DFT results

Task: estimate the r²SCAN+rVV10 result for C₁₂H₁₆Br₂N₂Na₂O₇S₂ (space group C2).
Answer: average Bader charge of Na 0.90 e, average Bader charge of C -0.06 e, average Bader charge of O -1.34 e, average Bader charge of N -1.29 e, average Bader charge of H 0.27 e and average Bader charge of S 3.18 e

Q: What does r²SCAN+rVV10 give for CeSbSc (space group I4/mmm)?
A: The average Bader charge of Ce is 1.17 e, the average Bader charge of Sc is 0.87 e and the average Bader charge of Sb is -2.03 e.